Computed values

Compound & Symmetry & Case & Method & Strain component in the direction normal to (001) [%] \\
\hline
Ba$_{2}$ZrTiO$_{6}$ & P4mm & (001)-plane biaxial strain: -1% & PBE & 0.912 \\
LaCuOSe & P4/nmm & +2% biaxial strain in the (001) plane & PBEsol & -2.394 \\
KLaRuO$_{4}$ & I4mm & (001)-plane biaxial strain: +4.5% & PBEsol & -2.566 \\
Ti$_{3}$Cu$_{2}$Al$_{2}$ & I4mm & (001)-plane biaxial strain: -3% & r2SCAN & 3.614 \\
iron trigallide & P4$_{2}$/mnm & (001)-plane biaxial strain: +3% & PBE & -3.036 \\
MgZnO2 & P-4m2 & -1.5% biaxial strain in the (001) plane & PBE & 2.211 \\
KNiPS$_{4}$ & P4$_{2}$/mnm & (001)-plane biaxial strain: +3% & r2SCAN & -2.163 \\
praseodymium oxide chloride & P4/nmm & (001)-plane biaxial strain: -3% & LDA & 3.568 \\
CuGaI$_{4}$ & I-4 & (001)-plane biaxial strain: +2.25% & PBEsol & -1.910 \\
CuO & P42/mmc & +1.2% biaxial strain in the (001) plane & PBEsol & -0.912 \\
RuCuAl4 & P4/nmm & -1% biaxial strain in the (001) plane & PBE & 1.159 \\
cupric selenide & P4/nmm & (001)-plane biaxial strain: +1.6% & PBE+D3(BJ) & -1.414 \\